Simulation summary

harmonic transition-state theory on RPBE//rev-vdW-DF2 gives the reaction Cu(dmap)2* → Cu(CH3N(CH3)CH2CH(CH2)O)(dmap)* + H* on Al-terminated θ-CuAl2(001) precovered with 21.9 Cu per nm² (1.83 nm² cell, dmap: 1-dimethylamino-2-propoxide) (remark: the layer has a lower arrangement that the search missed; the barrier may be far too high, as the path may not begin at the reactant's lowest pose; the surface itself rearranges; the layer rearranges into a lower form than its reference; the layer is metastable; may be too fast, as any rise to the separated fragments isn't counted) a log10 of the reactive sticking coefficient at 300 °C of -6.1.